compound	space group	method	volume [Å3/atom]
Sn3TiTe8	R-3m	r²SCAN+D3(BJ)	31
AgLiCdSiSe2S2	P1	DFT-PBEsol	22